DFT results

Pr$_5$Fe$_2$O$_{12}$ (C2/m, No. 12)
functional: r2SCAN+U
ΔH$_f$: -2.9 eV/atom

Ta$_3$V$_4$Sn (P4/mmm, No. 123)
functional: r²SCAN
ΔH$_f$: -0.1 eV/atom

silver(I) oxide (Ibam, No. 72)
functional: r²SCAN
ΔH$_f$: -0.1 eV/atom
experiment: Ag2O (Pn-3m): formation enthalpy -30.6 kJ/mol (298 K)

AsPS3 (Ima2)
functional: r2SCAN+rVV10
ΔH$_f$: -0.1 eV/atom

C$_8$H$_{12}$N$_2$O$_3$ (P$\bar{1}$, No. 2)
functional: r2SCAN+rVV10
ΔH$_f$: -0.3 eV/atom

PbBi$_2$RuO$_8$ (P2/m, No. 10)
functional: r²SCAN
ΔH$_f$: -1.0 eV/atom

CeMnCl6 (C2/m)
functional: r2SCAN+U+rVV10
ΔH$_f$: -1.9 eV/atom

Pd13Sb2 (P-1)
functional: r²SCAN
ΔH$_f$: -0.2 eV/atom

RbFeInCl6 (C2)
functional: r2SCAN+U+rVV10
ΔH$_f$: -1.5 eV/atom

KNaGe2Cl6 (C2/c)
functional: r2SCAN+rVV10
ΔH$_f$: -1.4 eV/atom

FePd$_6$In (P4/mmm, No. 123)
functional: r²SCAN
ΔH$_f$: -0.3 eV/atom

Ba$_2$Zn$_4$AlSi$_3$ (P$\bar{4}$m2, No. 115)
functional: r²SCAN
ΔH$_f$: -0.3 eV/atom

Rh$_2$GeP (P2$_1$/c, No. 14)
functional: r²SCAN
ΔH$_f$: -0.7 eV/atom

C8H14O4 (P21/c)
functional: r2SCAN+rVV10
ΔH$_f$: -0.4 eV/atom

Rb$_3$La$_2$NdTe$_6$ (C2/m, No. 12)
functional: r2SCAN+rVV10
ΔH$_f$: -1.7 eV/atom

Rb$_2$ScU$_2$S$_6$ (C2/m, No. 12)
functional: r2SCAN+rVV10
ΔH$_f$: -1.9 eV/atom

C$_{12}$H$_{12}$CoN$_{10}$O$_2$S$_2$ (P2$_1$/c, No. 14)
functional: r2SCAN+rVV10
ΔH$_f$: -0.1 eV/atom

Zr$_8$C$_3$As$_2$N$_3$ (P$\bar{3}$m1, No. 164)
functional: r²SCAN
ΔH$_f$: -1.4 eV/atom

HoAl$_3$ (R$\bar{3}$m, No. 166)
functional: r²SCAN
ΔH$_f$: -0.5 eV/atom

ordered Zr$_{1.5}$Ti$_{0.5}$Cu (P4/mmm, No. 123)
functional: r²SCAN
ΔH$_f$: -0.1 eV/atom

GdPu2H8 (Immm)
functional: r²SCAN
ΔH$_f$: -0.6 eV/atom

Li$_2$PaPt$_2$ (R$\bar{3}$m, No. 166)
functional: r²SCAN
ΔH$_f$: -0.8 eV/atom

In$_6$SnBi$_2$ (C2/m, No. 12)
functional: r2SCAN+rVV10
ΔH$_f$: 0.0 eV/atom

CsCr(SO$_4$)$_2$ (P$\bar{3}$, No. 147)
functional: r2SCAN+U
ΔH$_f$: -1.9 eV/atom

Sr$_2$Ag$_6$GaAl (C2/m, No. 12)
functional: r²SCAN
ΔH$_f$: -0.2 eV/atom

RbPbPSe4 (P21/m)
functional: r2SCAN+rVV10
ΔH$_f$: -0.7 eV/atom

Y3Sc2Al3 (Immm)
functional: r²SCAN
ΔH$_f$: -0.4 eV/atom

NbRhPd$_2$ (P4/mmm, No. 123)
functional: r²SCAN
ΔH$_f$: -0.4 eV/atom

Sr$_3$Ni$_4$Cu$_4$ (I$\bar{4}$3m, No. 217)
functional: r²SCAN
ΔH$_f$: 0.0 eV/atom

VCoGe (F-43m)
functional: r²SCAN
ΔH$_f$: -0.4 eV/atom

Y$_5$PdS$_4$ (C2/m, No. 12)
functional: r²SCAN
ΔH$_f$: -2.0 eV/atom

barium metatantalate (P4/mmm, No. 123)
functional: r²SCAN
ΔH$_f$: -3.2 eV/atom